When the (010) Sr6GeN2 surface (#12) (5.3 Å film) is calculated with r²SCAN, the vacuum work function is 2.48 eV.
When a (110) film of AgZrHfMg (about 9 Å thick) is calculated with r²SCAN, the vacuum work function is 3.81 eV.
When the (11-20) Sn2Pt4YCa surface (#187) (4.5 Å film) is calculated with rev-vdW-DF2, the vacuum work function is 3.90 eV.
We ran PBEsol on the (110) CuIr2Sc3 surface (#123) (4.4 Å film) and found that its vacuum work function is 3.63 eV.
When the (10-10) surface of Pd6SiSb2 (P-62m) (18.1 Å film) is calculated with LDA, the vacuum work function is 4.86 eV.
When the (110) SnNiMn surface (#216) (8.2 Å film) is calculated with HSE06, the vacuum work function is 4.31 eV.
We ran HSE06 on the (001) Y3Ge2Si2 surface (#12) (20.0 Å film) and found that its vacuum work function is 2.92 eV.
When the (101) AlRu2Sc3 surface (#123) (9.2 Å film) is calculated with r²SCAN, the vacuum work function is 3.57 eV.
When the (001) surface of HfFeGe (I4/mmm) (6.6 Å film) is calculated with PBEsol, the vacuum work function is 3.18 eV.
We ran GAM on P substituting for Se in a sheet of Ni2SeS3 (1 in 6) and found that its vacuum work function is 5.50 eV.
When the (001) BiAuAs surface (#198) (9.8 Å film) is calculated with PBEsol, the vacuum work function is 4.22 eV.
We ran PBEsol on the (110) RuNb5 surface (#123) (9.1 Å film) and found that its vacuum work function is 4.47 eV.
When a neutral Sb_S center (site 3 of 4) in a sheet of Sb6S4Se2Te3 (30-atom cell) is calculated with r²SCAN (remark: doubtful), the vacuum work function is 5.04 eV.
When the (110) InNi2Zr2 surface (#65) (7.5 Å film) is calculated with LDA, the vacuum work function is 3.86 eV.
When the (100) SnZr2 surface (#129) (6.1 Å film) is calculated with HSE06, the vacuum work function is 3.48 eV.
When a P_Te center (next to 2 V and 1 Zr) in a sheet of VZr2S4Te2 (1 in 6) is calculated with r²SCAN (remark: doubtful), the vacuum work function is 5.69 eV.